BEEF-vdW on rev-vdW-DF2 geometries gives an ordered monolayer of the alcohol C12H26O (R-OH → RO* + ½ H2, R = dodecyl) on bare Al(111) surface (4.15 molecules per nm², 2 per cell) (remark: this kind of calculation missed its lab check; such changes were mostly too negative; a thicker slab binds a little more weakly) a work function difference (coated minus uncoated) of -0.76 eV.

r2SCAN+rVV10 on rev-vdW-DF2 geometries predicts that an ordered monolayer of the carboxylic acid C12H24O2 (R-COOH → RCOO* + H*, R = undecyl, H* on a surface anion) on bare rutile TiO2(110) (2.61 molecules per nm², 1 per cell) (remark: this kind of calculation missed its lab check; sensitive to the slab's thickness; such changes were mostly too negative) has a coating-induced work function change Δφ from the vacuum level shift under flat-band conditions of -1.50 eV.

rev-vdW-DF2 gives an ordered monolayer of the phosphonic acid C7H9O3P (R-PO(OH)2 → RPO3H* + H*, R = benzyl, H* on a surface anion) on bare (10-10) surface of AlN (2.59 molecules per nm², 2 per cell) (remark: this kind of calculation missed its lab check; such changes were mostly too negative; protons moved, so the layer isn't quite the equation's product) a coating-induced work function change Δφ from the vacuum level shift under flat-band conditions of 0.45 eV.

BEEF-vdW on rev-vdW-DF2 geometries predicts that an ordered monolayer of the alcohol C8H18O (R-OH → RO* + ½ H2, R = octyl) on bare Rh(111) surface (4.6 molecules per nm², 2 per cell) (remark: this kind of calculation missed its lab check; such changes were mostly too negative) has a work function difference (coated minus uncoated) of -1.36 eV.

r2SCAN+rVV10 on rev-vdW-DF2 geometries gives an ordered monolayer of the thiol C12H10S (R-SH → RS* + ½ H2, R = biphenyl-4-yl) on bare Ni(111) surface (4.81 molecules per nm², 2 per cell) (remark: this kind of calculation missed its lab check; such changes were mostly too negative) a work function difference (coated minus uncoated) of -1.91 eV.

rev-vdW-DF2 gives an ordered monolayer of the phosphonic acid C4H11O3P (R-PO(OH)2 → RPO3H* + H*, R = butyl, H* on a surface anion) on bare (10-10) surface of GaN (3.04 molecules per nm², 1 per cell) (remark: this kind of calculation missed its lab check; such changes were mostly too negative; protons moved, so the layer isn't quite the equation's product) a coating-induced work function change Δφ from the vacuum level shift under flat-band conditions of 0.44 eV.

optB88-vdW on rev-vdW-DF2 geometries predicts that an ordered monolayer of the sulfonic acid C18H38O3S (R-SO3H → RSO3* + H*, R = octadecyl, H* on a surface anion) on bare rutile GeO2(110) (2.8 molecules per nm², 1 per cell) (remark: this kind of calculation missed its lab check; sensitive to the slab's thickness; such changes were mostly too negative) has a coating-induced work function change Δφ from the vacuum level shift under flat-band conditions of -1.91 eV.

optB88-vdW on rev-vdW-DF2 geometries predicts that an ordered monolayer of the amine C6H7N (R-NH2 → RNH2*, R = phenyl) on clean h-La2O3(0001) surface (3.74 molecules per nm², 2 per cell) (remark: this kind of calculation missed its lab check; such changes were mostly too negative) has a coating-induced work function change Δφ from the vacuum level shift under flat-band conditions of -0.53 eV.

r2SCAN+rVV10 on rev-vdW-DF2 geometries predicts that an ordered monolayer of the phosphonic acid C11H25O3P (R-PO(OH)2 → RPO3H* + ½ H2, R = undecyl) on bare Mo(110) surface (3.58 molecules per nm², 1 per cell) (remark: this kind of calculation missed its lab check; such changes were mostly too negative) has a work function difference (coated minus uncoated) of -1.74 eV.

optB88-vdW on rev-vdW-DF2 geometries predicts that an ordered monolayer of the amine C6H7N (R-NH2 → RNH2*, R = phenyl) on bare (110) surface of RuAl (3.19 molecules per nm², 2 per cell) (remark: this kind of calculation missed its lab check; r2SCAN+rVV10's magnetism here may be an artefact; such changes were mostly too negative; noisy by about 0.05 eV; a ring has leant over, and binds through its carbons) has a work function difference (coated minus uncoated) of -1.92 eV.

BEEF-vdW on rev-vdW-DF2 geometries gives an ordered monolayer of the phosphonic acid C6H2F5O3P (R-PO(OH)2 → RPO3H* + ½ H2, R = pentafluorophenyl) on bare Ag(111) surface (3.97 molecules per nm², 2 per cell) (remark: this kind of calculation missed its lab check; such changes were mostly too negative) a work function difference (coated minus uncoated) of 1.09 eV.

r2SCAN+rVV10 on rev-vdW-DF2 geometries gives an ordered monolayer of the phosphonic acid C6H2F5O3P (R-PO(OH)2 → RPO3H* + ½ H2, R = pentafluorophenyl) on bare Cu(100) (2.63 molecules per nm², 1 per cell) (remark: this kind of calculation missed its lab check; such changes were mostly too negative) a work function difference (coated minus uncoated) of -0.23 eV.

rev-vdW-DF2 gives an ordered monolayer of the amine C4H11N (R-NH2 → RNH2*, R = butyl) on bare (110) surface of RuO2 (3.4 molecules per nm², 2 per cell) (remark: this kind of calculation missed its lab check; r2SCAN+rVV10's magnetism here may be an artefact; such changes were mostly too negative; without spin, though the layer may be magnetic) a work function difference (coated minus uncoated) of -1.99 eV.

r2SCAN+rVV10 on rev-vdW-DF2 geometries gives an ordered monolayer of the phosphonic acid C18H39O3P (R-PO(OH)2 → RPO3* + H2, R = octadecyl) on bare Pt(111) surface (5 molecules per nm², 1 per cell) (remark: this kind of calculation missed its lab check; such changes were mostly too negative) a work function difference (coated minus uncoated) of -1.65 eV.

rev-vdW-DF2 predicts that an ordered monolayer of the phosphonic acid C12H24F3O3P (R-PO(OH)2 → RPO3H* + ½ H2, R = 12,12,12-trifluorododecyl) on bare Au(111) surface (3.92 molecules per nm², 2 per cell) (remark: this kind of calculation missed its lab check; such changes were mostly too negative; without the herringbone reconstruction) has a work function difference (coated minus uncoated) of 0.49 eV.

rev-vdW-DF2 gives an ordered monolayer of the amine C8H19N (R-NH2 → RNH2*, R = octyl) on bare Ir(111) surface (4.49 molecules per nm², 2 per cell) (remark: this kind of calculation missed its lab check; such changes were mostly too negative) a work function difference (coated minus uncoated) of -3.40 eV.